When the monoclinic zirconium trisulfide (001)/rhombohedral GST124 (0001) interface is calculated with r2SCAN+rVV10 with HSE06 band edges (remark: this method missed its lab check), the conduction band offset ΔE<sub>c</sub> (positive if lower in GeSb<sub>2</sub>Te<sub>4</sub>) is -0.20 eV.

We ran r2SCAN with HSE06 band edges on a Nb self-interstitial in B-diniobium pentoxide (space group C2/c) (remark: further charges may be stable) and found that its E(4+/5+) - E<sub>VBM</sub> is 3.25 eV, its E<sub>CBM</sub> - E(4+/5+) is 0.82 eV, its E(2+/3+) - E<sub>VBM</sub> is 3.37 eV, its E<sub>CBM</sub> - E(2+/3+) is 0.70 eV, its E(+/2+) - E<sub>VBM</sub> is 3.44 eV and its E<sub>CBM</sub> - E(+/2+) is 0.63 eV.

When tetragonal MnPd<sub>2</sub>Ag (space group P4/mmm) is calculated with r2SCAN + SOC, the manganese orbital moment m<sub>orb</sub> for S ∥ c is 0.015 μ_B and the m<sub>orb</sub>(Mn) for M ∥ a is 0.014 μ_B.

When orthorhombic CsCuO (space group Cmcm) is calculated with r2SCAN+rVV10 shifted to the HSE06 gap, the photon energy at which the direct absorption coefficient reaches 10 μm⁻¹ is 3.43 eV.

We ran r2SCAN+rVV10 on cubic Sr<sub>3</sub>PBr<sub>3</sub> (space group I4<sub>1</sub>32) (T = 300 K) and found that its median free path ℓ of the phonons that carry heat is 22 nm, its median group speed of heat-conducting phonon modes is 1.5 km/s and its median lifetime of heat-carrying phonons is 17 ps.

We ran DFT-r2SCAN on monoclinic KIrF<sub>5</sub> (space group C2/c) and found that its principal EFG component V<sub>zz</sub> at the Ir site is -12.6 ×10²¹ V/m² and its iridium electric field gradient (EFG) asymmetry parameter is 0.22.

We ran DFT-r2SCAN on monoclinic La<sub>2</sub>AgSi<sub>2</sub> (space group C2/m) and found that its total magnetic moment per atom is 0.00 μB/atom.

We ran r2SCAN+U shifted to the HSE06 gap on monoclinic Zn<sub>2</sub>Fe<sub>3</sub>VO<sub>8</sub> (space group C2/m) and found that its photon energy at which the direct absorption coefficient reaches 10 μm⁻¹ is 2.46 eV and its coefficient of direct absorption for 589 nm light is 2.3 per μm.